Simulation summary

Calculations on the (11-20) surface of BaAgSi [P63/mmc] (6.6 Å film) with LDA yield a work function φ of 2.74 eV.